Computed values

Within DFT-r2SCAN, the 6 Ga atoms in amorphous oxide with a metal composition of In:Ga:Zn = 10:1:1 (defect-free quenched configuration #1) (remark: not checked against measurements; a learned potential made the glass) is found to have a mean initial-state Ga 1s binding-energy shift (of the 5 bonded to 4 O, relative to the mean of all) of 0.00 eV. a peroxide defect formed by hole self-trapping (charge state +2) in a-InGaZnO₄ (cooling rate 3 K/ps) (localized within a few Å of an O site at the valence band maximum, originally coordinated by one Ga (1.82 Å) and two Zn (1.89, 1.90 Å)) was studied in DD-PBE0 (remark: a learned potential made the glass; not checked against measurements, and a related check on crystals missed; a single hole may be bound too weakly; one site in one model; includes a lasting rearrangement of the glass), where its effective correlation energy U equals -0.48 eV. The reaction OH* + phenol → OPh* + H2O on non-crystalline SiO₂ with 4.1 surface OH groups per square nanometer (1.45 nm² periodic slab model) was studied in HSE06-D3(BJ)//r2SCAN+rVV10 (remark: not checked against measurements; one patch of a glass that a learned potential made; the slab has a lower form), where its reaction energy (from the separated reactants to the adsorbed products) equals -0.76 eV, its reaction energy (from the separated reactants to the separated products) equals -0.21 eV and its desorption energy of the gaseous product equals 0.55 eV. Within DFT-r2SCAN, an In atom (bonded to 5 O; to 6 O without the defect; 2.56 Å from the defect) at an O vacancy (charge +2; the missing O was bonded to 1 In and 3 Zn; nearest metals Zn at 2.0 Å, Zn at 2.3 Å, In at 2.6 Å, Zn at 2.7 Å and Zn at 3.3 Å) in indium zinc oxide (amorphous, 1 In per 3 Zn) (remark: such values missed their lab check, which had only other elements; a learned potential made the glass) is found to have a quadrupole coupling C_Q of ¹¹⁵In of 304 MHz and a field-gradient asymmetry η of 0.46. hydroxylated α-Al2O3(0001), with 15.3 bridging OH per nm², after adsorbing 1.5 HCl per nm² (1.37 nm² cell) was studied in r2SCAN+rVV10, where its number of broken back bonds in the cell equals 0.0. SiI₃(a) → SiI₂(a) + I(a) on the Cu(111) facet was studied in harmonic transition-state theory on optB88-vdW//rev-vdW-DF2 (remark: the same calculation in rev-vdW-DF2 missed its lab check on barriers; the path may rise further; only an estimate, as no saddle converged; further bonds break past the saddle), where its log10 of the forward rate constant in s⁻¹ (200 °C) equals 12.2, its log10 of the forward rate constant in s⁻¹ (300 °C) equals 12.2, its log10 of the forward rate constant in s⁻¹ (400 °C) equals 12.2 and its log10 of the backward rate constant in s⁻¹ (300 °C, per site at unit coverages) equals 9.8. Within r2SCAN+rVV10//rev-vdW-DF2, decomposition of surface-bound cyclo[C(CH(CH₃)₂)CH₂CH₂CH(CH₃)CH₂CH₂] to adsorbed cyclo[C(CH(CH₃)₂)CH₂CH₂CH(CH₃)CH₂CH] and adsorbed H over Ru(0001) (remark: the same calculation in rev-vdW-DF2 missed its lab check) is found to have an activation barrier from the adsorbed reactant of 0.57 eV. Within r2SCAN+rVV10, MeOH adsorbed on bare Ge(100), with buckled dimers (p(2×2)) (molecularly adsorbed at 0.78 per nm²) (remark: this method missed its lab check) is found to have an adsorption energy (negative if bound) of -0.89 eV. Within HSE06 on r2SCAN geometries, a Zn atom (bonded to 4 O; 3.24 Å from the defect) at an O vacancy holding one H (charge -1; as H on metal; the missing O was bonded to 1 Ga and 3 Zn; nearest metals Ga at 1.5 Å, Zn at 1.7 Å, Zn at 1.8 Å, Zn at 2.0 Å and Ga at 3.3 Å) in gallium zinc oxide (amorphous, 1 Ga per 1 Zn) (remark: such values missed their lab check; a learned potential made the glass; metals trap two of the electrons, and in HSE06 such forms are almost never as stable as charge +1) is found to have a quadrupole coupling C_Q of ⁶⁷Zn of -32.7 MHz. Within DFT-HSE06, the complex formed by substitutional B and an interstitial Cr atom in diamond cubic Si in No. 227 (charge +1, spin 2, about Cs symmetry, nucleus: Si with 4 Si at 2.36 to 2.42 Å and 1 Cr at 2.82 Å, 2.82 Å from the atom with the most spin, mean of 2 alike) is found to have a net spin on the atom (in its Voronoi cell) of 0.037 electrons, a net s spin on the atom (in its PAW sphere) of 0.001 electrons, a net p spin on the atom (in its PAW sphere) of 0.007 electrons and a net d spin on the atom (in its PAW sphere) of 0.002 electrons. A surface Co atom (bonded to 9 Co, and to Cl of the adsorbate; 0.1 Å above the adsorbate-free surface's top heavy atom; one of 6 alike) beside reacted AlCl3 (split into AlCl (on Co) and 2 × Cl (on Co)) on adsorbate-free Co (0001) facet (areal coverage of 1.19 per square nanometer) was studied in r2SCAN+rVV10 (remark: other products may be lower), where its shortest bond length Co-Co equals 2.41 Å, its longest bond length Co-Co equals 2.56 Å and its bond length Co-Cl (to the adsorbate) equals 2.33 Å. A surface Si atom (bonded to 3 N, and to N of the adsorbate; 1.3 Å below the adsorbate-free surface's top heavy atom) beside intact adsorbed Hf(NMe2)4 on amorphous Si₃N₄ (NH₂: 4.3 nm⁻², NH: 4.3 nm⁻²) (areal coverage of 0.86 per square nanometer) was studied in HSE06 ΔSCF on r2SCAN+rVV10 geometries (remark: its lab check passed, but had no case like this; one small patch, and a learned potential made the glass; the surface is metastable, as it has a lower form; a bond of the surface opens), where its core-level Si 2p3/2 binding energy (from the vacuum level of the adsorbate-free surface, calibrated to one measured line) equals 106.13 eV and its core-level Si 2p3/2 binding-energy shift (relative to the substrate's own line) equals 0.86 eV. interstitial H in amorphous In-Ga-Zn oxide (In:Ga:Zn = 2:1:2) (mean over 4 sites with 2 In around the site) was studied in DFT-HSE06 (remark: a learned potential made the glass; probably too shallow; leaves out levels buried in the valence band), where its filled Kohn-Sham level of H relative to the conduction band minimum (charge -1) equals -1.88 eV. A surface W atom (bonded to 10 W, and to N and C of the adsorbate; 0.1 Å above the adsorbate-free surface's top heavy atom) beside reacted Hf(NMe2)4 (split into C8H23HfN4 (on W) and H (on W)) on adsorbate-free W (110) facet (areal coverage of 0.88 per square nanometer) was studied in r2SCAN on r2SCAN+rVV10 geometries (remark: other products may be lower), where its Bader charge of W (ground state) equals 0.23 e and its Bader charge of W (with the core hole, counting its charge) equals -0.37 e. The O_i–O_i defect pair in Rh in No. 225 (supercell of 108 sites, d(O–O) = 3.21 Å, no host neighbors in common, CN(O–Rh) = 4 each) was studied in DFT-r2SCAN, where its change in the relaxation volume on pairing equals -0.1 Å³, its largest displacement of a host atom equals 0.28 Å, its Bader charge of O equals -0.86 e and its shortest O-Rh distance equals 1.91 Å. Within transition-state theory with Eckart tunneling on PW6B95-D3(BJ)//ωB97X-D3(BJ), the gas-phase reaction Al(CH3)3 + Si(NH2)4 → Al(CH3)2(NH2) + Si(CH3)(NH2)3 (second reactant: a molecular model of an amino group; surface modeled: silicon nitride) (remark: not checked against measurements) is found to have a log10 of the rate constant in cm³ molecule⁻¹ s⁻¹ (100 °C, high-pressure limit) of -19.9, a log10 of the rate constant in cm³ molecule⁻¹ s⁻¹ (200 °C, high-pressure limit) of -19.0, a log10 of the rate constant in cm³ molecule⁻¹ s⁻¹ (300 °C, high-pressure limit) of -18.4 and a log10 of the rate constant in cm³ molecule⁻¹ s⁻¹ (400 °C, high-pressure limit) of -17.9.